Computed values

BaTh2(CN2)2N2 [R-3m, no. 166] was studied in r2SCAN, where its density ρ equals 6.12 g/cm³, its energy relative to competing phases equals 21 meV atom⁻¹ and its E$_{coh}$ equals 6.51 eV atom⁻¹.

UPt2Si2 [P4/nmm] was studied in r2SCAN, where its total magnetic moment per atom equals 0.00 Bohr magnetons per atom.

A neutral Rh vacancy (V$_{Rh}$) in Rh$_{11}$Gd$_{5}$ [P3m1, trigonal] was studied in r2SCAN, where its vacancy-induced change in total magnetic moment equals 0.55 μ_B.

The (100) surface of LaNiGa [P21/c] was studied in RPBE, where its DFT-RPBE adsorption energy E$_{ads}$ of C equals 2.50 eV, its E$_{ads}$ of CH$_{3}$ (RPBE) equals 0.37 eV and its RPBE adsorption energy difference ΔE_C − ΔE_CH$_{3}$ equals 2.13 eV.